Computed values

At the HSE06 level, scandium indium gallium nitride (ScInGa2N4) (space group No. 7) shows a calculated Eg of 3.19 eV.
According to HSE06, Ag2PbAl2Sn3S8 (space group No. 14) has a calculated Eg of 1.84 eV.